{"compound": "Ba5YSe6 (barium yttrium selenide)", "space_group": "C2/m", "method": "r2SCAN+rVV10", "resistivity–mean free path product along the worst axis [×10⁻¹⁶ Ω m²]": 61.0}
{"compound": "intermetallic WFeCo2", "space_group": "P4/mmm", "method": "r²SCAN", "resistivity–mean free path product along the worst axis [×10⁻¹⁶ Ω m²]": 17.3, "spin polarization of the current [%]": -60}
{"compound": "Fr2Cu2VTe4 (francium copper vanadium telluride)", "space_group": "C222", "method": "r2SCAN+rVV10", "resistivity–mean free path product along the worst axis [×10⁻¹⁶ Ω m²]": 903, "spin polarization of the current [%]": 100}
{"compound": "intermetallic EuZn5", "space_group": "P6/mmm", "method": "r²SCAN", "resistivity–mean free path product along the worst axis [×10⁻¹⁶ Ω m²]": 16.3}
{"compound": "intermetallic ScRu2Al", "space_group": "Imm2", "method": "r²SCAN", "resistivity–mean free path product along the worst axis [×10⁻¹⁶ Ω m²]": 25.0}
{"compound": "LaIr3Si2", "space_group": "P6/mmm", "method": "r²SCAN", "resistivity–mean free path product along the worst axis [×10⁻¹⁶ Ω m²]": 30.1}
{"compound": "Sc4GePSe2", "space_group": "P2/m", "method": "r²SCAN", "resistivity–mean free path product along the worst axis [×10⁻¹⁶ Ω m²]": 25.5}
{"compound": "Hf6Ni2S (hafnium nickel sulfide)", "space_group": "C2/m", "method": "r²SCAN", "resistivity–mean free path product along the worst axis [×10⁻¹⁶ Ω m²]": 29.3}
{"compound": "intermetallic Ba2Ni2Ga", "space_group": "C2/c", "method": "r²SCAN", "resistivity–mean free path product along the worst axis [×10⁻¹⁶ Ω m²]": 59.3}
{"compound": "Ta3Se4", "space_group": "P63/m", "method": "r²SCAN", "resistivity–mean free path product along the worst axis [×10⁻¹⁶ Ω m²]": 272}
{"compound": "intermetallic MoRh4Pt4", "space_group": "I4/mmm", "method": "r²SCAN", "resistivity–mean free path product along the worst axis [×10⁻¹⁶ Ω m²]": 7.89}
{"compound": "La3Pt8Ga3", "space_group": "C2/m", "method": "r²SCAN", "resistivity–mean free path product along the worst axis [×10⁻¹⁶ Ω m²]": 39.8}
{"compound": "intermetallic Fe3Ni", "space_group": "I4/mmm", "method": "r²SCAN", "resistivity–mean free path product along the worst axis [×10⁻¹⁶ Ω m²]": 9.39, "spin polarization of the current [%]": 75}
{"compound": "CaNiSi2 (calcium nickel silicide)", "space_group": "R-3m", "method": "r²SCAN", "resistivity–mean free path product along the worst axis [×10⁻¹⁶ Ω m²]": 24.0}
{"compound": "intermetallic Sc2Rh3In2", "space_group": "R-3m", "method": "r²SCAN", "resistivity–mean free path product along the worst axis [×10⁻¹⁶ Ω m²]": 16.9}
{"compound": "Sr2CoFeO6 (strontium cobalt iron oxide)", "space_group": "I4/mmm", "method": "r2SCAN+U", "resistivity–mean free path product along the worst axis [×10⁻¹⁶ Ω m²]": 55.2, "spin polarization of the current [%]": 98}